Computed values

With r²SCAN, we obtain for Ba2Cu4Zn5(0 0 1) surface in C2/m (6.2 Å slab) (remark: doubtful) a density of states N(E) averaged over approximately EF ± 0.2 eV of 0.601 states/eV per atom.